DFT results

We ran PBE+D3 on ordered InGa0.5Al0.5Se3 [#8] and found that its computed Eg is 0.49 eV.
When HfMoRu2N2 [#99] is calculated with PBE, the computed Eg is 0.00 eV.
We ran PBEsol on lacunar spinel Mo4GaSe8 (ε_biax = +1.6% in the (001) plane, all other strains zero) and found that its computed Eg is 0.00 eV.
We ran r2SCAN on In2GaP3 [#156] ((0001) biaxial strain, ε = +2%) and found that its computed Eg is 0.66 eV.
We ran PBE on Hf2CuAl3 [#8] ((001) biaxial strain, ε = -1%) and found that its computed Eg is 0.00 eV.
When ZrCrN2 [#187] is calculated with r2SCAN (remark: not the ground state), the computed Eg is 0.00 eV.
We ran WC on SnWTe4 [#10] and found that its computed Eg is 0.00 eV.
We ran GFN1-xTB (tight binding) on pseudobrookite-type magnesium dititanate and found that its computed Eg is 1.81 eV. Measurements on MgTi2O5 (Cmcm) find a band gap of 3.6 eV (298 K).